| compound | case | method | remark | result |
|---|---|---|---|---|
| 4-atom antimony cluster on the (111) surface of platinum | lowest form found, unreacted with the surface | PBEsol | the same calculation in r2SCAN+rVV10 missed its lab check; a larger cell may hold a lower, longer shape | energy released per atom when isolated adatoms aggregate into the cluster (positive if exothermic) -0.38 eV; detachment energy of one atom to an isolated adatom -0.64 eV; Eb/n relative to isolated gas-phase atoms (positive = bound) 4.76 eV; binding energy relative to separate adsorbed clusters of 2 and 2 atoms (positive if bound) -0.64 eV |
| amorphous In-Ga-Zn oxide (In:Ga:Zn = 1:3:6) | O atom (bonded to 2 Ga and 1 Zn; 2.75 Å from the defect) at an O vacancy (charge 0; the missing O was bonded to 1 In, 1 Ga and 2 Zn; nearest metals In at 1.6 Å, Ga at 1.9 Å, Zn at 2.1 Å, Zn at 2.1 Å and Zn at 3.5 Å) | HSE06 on r2SCAN geometries | such values missed their lab check; a learned potential made the glass | ¹⁷O quadrupolar coupling constant C_Q 5.23 MHz |
| (101)-oriented alpha-cristobalite SiO2 with 4.9 Q3 Si-OH surface sites per nm² | band of the antisymmetric Ti-Cl stretch of Cl bonded to Ti (mixed with the bend of OH bonded to Hf and Ti; skeletal bend at Ti bonded to three Cl and two O; the lower in wavenumber of 2 such; one mode per cell) at the reacting site after the step Hf-O-H* + TiCl4 → Hf-O-TiCl3* + HCl (earlier: HfCl4 binds at O-H and loses Cl as HCl, then H2O replaces the grafted group's Cl with OH, releasing HCl (three times)), 1.6 nm² cell | PBEsol | such values missed their lab check in r2SCAN+rVV10; the product may have lower forms | harmonic frequency ω 445 1/cm |
| Si(100)-(2×1) with two H atoms per dimer, one at each end | Mo atom (bonded to O and 4 Cl) of intact adsorbed MoOCl4, coverage 0.85 per nm² | PBEsol ΔSCF on r2SCAN+rVV10 geometries | its lab check passed, but had no case like this; partly dissociated, with a bond stretched by over 18%; its calibration, in a metal, may not carry over; at best metastable, as a reacted form is lower; a bond of the surface opens; less sure, as electrons probably drifted into a level that the hole pulls down; about the mean of a spin-split line; functionals disagree widely; less sure for a transition metal in a compound | Mo 3d5/2 BE (vs. E_vac of the adsorbate-free surface, one-point calibration to experiment) 234.70 eV |